Within PET-MAD-S 1.6 (machine-learned potential), Al7PAs6 (R3, No. 146) is found to have a bulk modulus of 70 GPa. Within PET-OMAD-S (machine-learned potential), zinc-blende CdSe is found to have a bulk modulus of 51 GPa. In the lab, CdSe (P63mc) shows a bulk modulus of 53 GPa. Al3GaP4 (P-43m) was studied in GFN1-xTB (tight binding), where its bulk modulus equals 58 GPa. KRbCo2F6 (Fm-3m, No. 225) was studied in PET-OMat-S (machine-learned potential), where its bulk modulus equals 68 GPa. In2GaAlO6 (P-6m2, No. 187) was studied in SevenNet-0 (machine-learned potential), where its bulk modulus equals 173 GPa. Within WC, R8 Si (R-3, No. 148) is found to have a bulk modulus of 87 GPa. As measured, it has a bulk modulus of 108 GPa (Si-XII (r8), pressure derivative fixed at 5, compression). LiPd2Sb (Fm-3m, No. 225) was studied in GGA-PBE, where its bulk modulus equals 106 GPa. tetragonal TlSe was studied in GGA-PBE, where its bulk modulus equals 21 GPa. When it is measured, the bulk modulus is 26.8 GPa (TlSe type (TlSe I), polycrystal, 298 K, high-pressure X-ray diffraction). Within PET-OMat-S (machine-learned potential), B4SbAs2P (P-42m, No. 111) is found to have a bulk modulus of 122 GPa. SbVS4 (P-6m2) was studied in rVV10, where its bulk modulus equals 40 GPa. Ru2GeSi (P2_1/m, No. 11) was studied in MACE-MPA-0 (machine-learned potential), where its bulk modulus equals 194 GPa. Within r²SCAN, Nb is found to have a bulk modulus of 174 GPa. Measurements on it find a bulk modulus of 170.7 GPa (bcc, 298 K). Within MACE-MPA-0 (machine-learned potential), Mg2SnHfO6 (R3, No. 146) is found to have a bulk modulus of 149 GPa. Within PBE+D4, HgZn3S2Se2 (P3m1, No. 156) is found to have a bulk modulus of 63 GPa. IrRhAl2 (P4/mmm, No. 123) was studied in GGA-PBEsol, where its bulk modulus equals 231 GPa. Within vdW-DF-cx, Ta (Im-3m) is found to have a bulk modulus of 209 GPa. As measured, Ta (Im-3m) has a bulk modulus of 196 GPa (298 K).